First-principles data

At the r²SCAN+rVV10 level, the band of the bend of SiH bonded to three Si (8 modes per cell) at the reacting site after the step Si-H* + MoO2Cl2 → Si-MoO2Cl* + HCl on H/Si(110) at 1 ML coverage (one H atop each surface Si) (1.3 nm² surface cell) (remark: the product may have lower forms) shows a ν̃_harm of the band's lowest-wavenumber component of 603 cm⁻¹ and a harmonic frequency ω of the band's highest-frequency mode of 652 cm⁻¹.